Calculations on the initial uptake of MoCl5 after the inhibitor aniline (100 Pa; a full layer wherever it stays) on bare W(110) versus amorphous Si$_3$N$_4$ with 4.3 NH$_2$ and 4.3 NH per nm² (precursor at 10 Pa) with transition-state theory on r2SCAN+rVV10 (no better than guessing on published processes) (remark: this method missed its lab check on sticking probabilities; first steps on ideal surfaces, not a film's selectivity; one patch of a glass that a learned potential made; the slab has a lower form; this approach missed its lab check on selectivity; uptake on Si3N4 may be too high; uptake on W(110) may be too high) yield a log10 of the uptake selectivity for W(110) over Si$_3$N$_4$ (ratio of rates) at 250 °C of 0.0, a log10 of the uptake selectivity for W(110) over Si$_3$N$_4$ (ratio of rates) at 400 °C of 0.1 and a log10 of the uptake selectivity for W(110) over Si$_3$N$_4$ (ratio of rates) at 550 °C of 0.5.
With ωB97M(2)//PBE0-D3(BJ), we obtain for the gas-phase reaction cyclo[C(CH3)CH2CH2CH2CH2CH] → cyclo[C(CH3)CHCH2CH2CH2CH] + H (remark: not checked against measurements) a molar reaction enthalpy at 298 K of 359.6 kJ mol⁻¹.
Calculations on cubic rocksalt (B1) AlN with 4.17% gadolinium substitution on the cation sublattice (stress-free, one quasi-random Al46Gd2N48 cell) with r2SCAN+rVV10 yield an effective coordination number of aluminum of 5.9, a mean bond length at Al sites of 2.033 Å, an effective coordination number of gadolinium of 6.0, a mean bond length at Gd sites of 2.229 Å, an effective coordination number of nitrogen of 5.8 and a mean bond length at N sites of 2.038 Å.
With r²SCAN, we obtain for a Ga atom (neighbours O at 1.88, 1.93, 1.93 and 2.07 Å; nearest metal Zn at 2.81 Å; 1.76 Å from the defect) at an O vacancy (charge +1; the missing O was bonded to 2 Ga and 1 Zn; nearest metals Ga at 1.5 Å, Ga at 1.8 Å, Zn at 2.0 Å, In at 3.2 Å and Zn at 3.2 Å) in amorphous InGaZnO_x (In/Ga/Zn molar ratio 1/1/2) (remark: not checked against measurements; a learned potential made the glass; the structure isn't a minimum in HSE06; this method's Ga and In couplings were 30 to 70% too small in two measured radicals; the isotropic part lacks core polarization; this form is never the stable one in HSE06) an A$_{iso}$(⁶⁹Ga) of 382 MHz, a principal ⁶⁹Ga hyperfine coupling constant of smallest magnitude of 345 MHz, a principal ⁶⁹Ga hyperfine coupling constant of intermediate magnitude of 347 MHz and a ⁶⁹Ga HFC tensor principal value of greatest magnitude of 454 MHz.